Calculated properties

Within PBEsol, neutral Ru on the Mo site in Mo2RuCo (P4/mmm, No. 123) (relative to the pure elements, supercell of 32 atoms) is found to have a defect formation enthalpy ΔHf of -0.03 eV.
Within r2SCAN, As on the Si site in orthorhombic platinum monosilicide (sublattice concentration 1/16) is found to have a substitution energy of 1.21 eV.
Within rev-vdW-DF2, GeC5 (11-20) (P3m1, No. 156) (8.3-Å-thick slab) is found to have an E_vac − E_CBM of 4.56 eV.
The (10-10) surface of L11 PtAg (R-3m) (6.5 Å film) was studied in PBE, where its density of states N(E) averaged over approximately EF ± 0.2 eV equals 0.617 states/eV per atom.
Within PBE, the (010) surface of Li2TaSbN4 (C2/m) (7.7 Å film) is found to have a work function of 5.03 eV.
Within HSE06, CdZnO2 (11-20) (R3m, No. 160) (5.1-Å-thick slab) is found to have an E_vac − E_CBM of 4.18 eV.
Within PBEsol, neutral interstitial N in Co3In2S2 (R-3m, No. 166) (supercell size: 28 atoms) is found to have a density of states N(E) averaged over approximately EF ± 0.4 eV of 0.555 states/eV per atom.
Within LDA, a 2D sheet of PbSnS3 (remark: doubtful) is found to have an ionization energy of 6.24 eV.
Within LDA, a 2D sheet of Ga2TeSe (R3m, No. 160) (thickness 1 layer) (remark: doubtful) is found to have an E_vac − E_CBM of 4.15 eV.
Within PBEsol, the (11-20) surface of Si2GeSn (P3m1) (6.1 Å film, hydrogen-capped) is found to have a surface energy referenced to the bulk and molecular H2 of 0.218 J/m2.
Within PBEsol, Al2CS (R3m, No. 160) is found to have an orientationally averaged effective hole mass (harmonic average) of 0.481 m_e.
Within PBEsol, Ga5AlP5N (Cm, No. 8) is found to have a theoretical density of 4.120 g/cc, an average nearest-neighbor distance of 2.219 Å, an a-axis lattice constant of 13.89 Å, a lattice parameter b of 3.709 Å, a unit cell dimension c of 8.859 Å and a conventional unit-cell parameter β of 105.9 °.
HfTiSn2S8 (C2/m) was studied in r2SCAN (remark: doubtful: it includes the strain energy of another functional's geometry), where its E_form equals -1.03 eV per atom.
A 2D sheet of GaSbSe2Te (R3m, No. 160) (thickness 1 layer) was studied in PBE+D3 (remark: doubtful), where its E_vac − E_CBM equals 5.26 eV.
Within PBE0@PBE, the (010) surface of Na2CdSnSe4 (C2/m) (9.9 Å film) is found to have a calculated minimum direct band gap of 1.980 eV.
Within PBEsol, Al on the Ga site in Sc2GaN3 (P-3m1, No. 164) (sublattice concentration 1/4) is found to have an a-axis lattice constant of 3.116 Å, a unit cell dimension c of 7.498 Å, an average distance from the impurity site to the 6 nearest atoms of 2.114 Å and a relative change in volume per atom of -0.827 %.